DFT results

adsorbed CH₃CCCCH on Mo(110) | rev-vdW-DF2 | shortest bond from adsorbate C to surface Mo: 2.19 Å | C-H bond length within the adsorbate: 1.10 Å | longest C-C bond length within the adsorbate: 1.52 Å